Calculations on FeMn₂S₄ (C2/m, no. 12) with r2SCAN (remark: doubtful: the cell isn't fully relaxed) yield a magnetic moment per atom of 1.53 μB per atom.
With PET-MAD-S 1.6 (machine-learned potential), we obtain for ZrNbW₄Cr₂N₄ (I4mm, no. 107) (ε_[001] = +2.4%, uniaxial) a mean atomic volume of 11.9 Å³/atom.